Computed values

Calculations on LiC5H3O2N4·2H2O in No. 1 with r²SCAN and r²SCAN+rVV10 (remark: signs depend on the cell's orientation) yield an ions' part of the Pockels coefficient (r11) of -1.04 pm/V, an ions' part of the Pockels coefficient (r43) of -0.70 pm/V, an ions' part of the Pockels coefficient (r22) of 0.84 pm/V, an ions' part of the Pockels coefficient (r62) of -0.31 pm/V, an ions' part of the Pockels coefficient (r41) of 0.31 pm/V and an ions' part of the Pockels coefficient (r32) of -0.23 pm/V.
With HSE06, we obtain for the O 1s photoelectron line of bismuth orthogermanate (Bi4Ge3O12) in No. 220 a binding energy from the valence band top of 527.18 eV.
Calculations on In2SnSe5 in No. 1 with r²SCAN and r²SCAN+rVV10 (remark: signs depend on the cell's orientation) yield an ions' part of the Pockels coefficient (r22) of 3.62 pm/V, an ions' part of the Pockels coefficient (r13) of 3.10 pm/V, an ions' part of the Pockels coefficient (r51) of 3.01 pm/V, an ions' part of the Pockels coefficient (r32) of -2.31 pm/V, an ions' part of the Pockels coefficient (r31) of -1.15 pm/V and an ions' part of the Pockels coefficient (r43) of -1.33 pm/V.
With HSE06 + SOC, we obtain for electrons in Sr2IrNbO6 in C2/m a Seebeck coefficient at 900 K (doping 1e+18 per cm³) of -723 μV/K, a Seebeck coefficient at 900 K (doping 1e+19 per cm³) of -525 μV/K, a Seebeck coefficient at 900 K (doping 1e+20 per cm³) of -327 μV/K and a Seebeck coefficient at 900 K (doping 1e+21 per cm³) of -139 μV/K.
Calculations on Sn2SeS3 in No. 8 (T/K = 300) with r²SCAN+rVV10 yield a median free path (heat carriers) of 56 nm, a median speed (heat carriers) of 2.8 km/s and a median lifetime (heat carriers) of 20 ps.
With HSE06 + SOC, we obtain for holes in Ca2CdP2 in No. 36 a Seebeck coefficient at 600 K (doping 1e+18 per cm³) of 564 μV/K, a Seebeck coefficient at 600 K (doping 1e+19 per cm³) of 369 μV/K, a Seebeck coefficient at 600 K (doping 1e+20 per cm³) of 201 μV/K and a Seebeck coefficient at 600 K (doping 1e+21 per cm³) of 93 μV/K.
With r2SCAN, we obtain for the Zn 2p photoelectron line of MgZnSe2 in No. 115 (reference: zinc, in space group 194) a binding energy from the valence band top of 1020.93 eV, a binding energy shift of -0.87 eV, an initial state part of the shift of -2.16 eV and a screening part of the shift of 1.29 eV.
Calculations on electrons as charge carriers in Pb2AuI7 in No. 2 with r²SCAN + SOC (remark: The undoped crystal's own electrons and holes change the coefficient by 10 μV/K or more up to 10¹⁹ per cm³ at 900 K, and the second set's often at heavier doping and lower temperature too. Those values hang on the gap, and on giving electrons and holes the same relaxation time. r2SCAN usually makes a gap too narrow. HSE06 gives these bands a gap of 1.29 eV) yield a Seebeck coefficient at 300 K (doping 1e+18 per cm³) of -636 μV/K, a Seebeck coefficient at 300 K (doping 1e+19 per cm³) of -438 μV/K, a Seebeck coefficient at 300 K (doping 1e+20 per cm³) of -244 μV/K and a Seebeck coefficient at 300 K (doping 1e+21 per cm³) of -65 μV/K.
Calculations on AuInCr4S8 in No. 216 with r2SCAN yield a mean phonon frequency (Au) of 54 cm-1, a mean phonon frequency (In) of 131 cm-1, a mean phonon frequency (Cr) of 234 cm-1 and a mean phonon frequency (S) of 274 cm-1.
Calculations on LuCu2Si2 in No. 139 with r2SCAN yield a mean on site force constant (Lu) of 111 N/m, a mean on site force constant (Cu) of 113 N/m and a mean on site force constant (Si) of 192 N/m.
Calculations on Cd4Te3S in No. 25 with r²SCAN and r²SCAN+rVV10 (remark: signs depend on the cell's orientation) yield an ions' part of the Pockels coefficient (r42) of 0.80 pm/V, an ions' part of the Pockels coefficient (r23) of 0.50 pm/V, an ions' part of the Pockels coefficient (r51) of -0.75 pm/V, an ions' part of the Pockels coefficient (r13) of -0.77 pm/V and an ions' part of the Pockels coefficient (r33) of -0.05 pm/V.
Calculations on Cu2HgSiS4 in I-42m with r2SCAN yield a Frohlich coupling (hole) of 1.1 and a Frohlich coupling (electron) of 0.50.